First-principles data

| compound | case | method | remark | result |
|---|---|---|---|---|
| clean Ru(0001) surface | HfCl4 adsorbed on a full inhibitor layer of 3-hexyne (bound by hexyne → C6H9* + ½ H2; 3.2 per nm²), at a gas pressure of 10 Pa, in a 1.57 nm² simulation cell | transition-state theory on rev-vdW-DF2//r2SCAN+rVV10 | not checked against measurements; with estimated vibrations | lg θ$_{eq}$ for molecular adsorption at 250 °C, with no reactions considered -9.7 |
| bare TiN(100) surface | MoO2Cl2 adsorbed on a full inhibitor layer of hexanethiol (bound by HexSH → C6H13S* + ½ H2; 5.6 per nm²), less one molecule per cell,, at a gas pressure of 10 Pa, in a 1.78 nm² simulation cell | transition-state theory on r2SCAN+rVV10 | not checked against measurements; with estimated vibrations | lg θ$_{eq}$ for molecular adsorption at 400 °C, with no reactions considered 0.0 |
| amorphous Al$_2$O$_3$ with 7.2 OH/nm² | HfCl4 adsorbed on a full inhibitor layer of bis(dimethylamino)dimethylsilane (bound by SiMe2(NMe2)2 + H* → SiC4H12N* + C2H7N; 1.8 per nm²), at a gas pressure of 10 Pa, in a 1.11 nm² simulation cell | transition-state theory on ωB97M-V//r2SCAN+rVV10 | not checked against measurements; one patch of a glass that a learned potential made; the slab has a lower form; with estimated vibrations | lg θ$_{eq}$ for molecular adsorption at 250 °C, with no reactions considered 0.0 |
| clean W(110) surface | bis(cyclopentadienyl)dimethylhafnium adsorbed on a full inhibitor layer of butylphosphonic acid (bound by BuPO3H2 → PC4H10O3* + ½ H2; 5.4 per nm²), less one molecule per cell,, at a gas pressure of 10 Pa, in a 1.48 nm² simulation cell | transition-state theory on optB88-vdW//r2SCAN+rVV10 | not checked against measurements; its electronic state is in doubt; the reference layer relaxed to a lower form; with estimated vibrations | lg θ$_{eq}$ for molecular adsorption at 250 °C, with no reactions considered -8.3 |